## O-site F dopant in a-InGaZnO4 (3 K/ps quench), nearest neighbors of the original O atom: Ga (1.88 Å), Zn (2.02 Å), Zn (2.10 Å), In (2.29 Å)
r2SCAN results
remark: a learned potential made the glass; not checked against measurements; one site in one model
energy change on filling the oxygen vacancy from ½F2 (charge 0 before and +1 after, Fermi level at the conduction band edge, negative if favourable): -5.05 eV
energy change on filling the oxygen vacancy from ½F2 (charge +2 before and +1 after, Fermi level at the conduction band edge, negative if favourable): -4.35 eV